compound, symmetry, case, theory, Bader charge on Rh at the saddle point [e], magnetic moment of Rh at the transition state [Bohr magnetons], V_rel (saddle point) [Å³], shortest Rh-N interatomic distance at the saddle point [Å], shortest Rh-Zr interatomic distance at the saddle point [Å]
NZr, Fm3̄m, Rh hopping between interstitial positions, r²SCAN, -0.21, 0, 24.0, 2.09, 2.20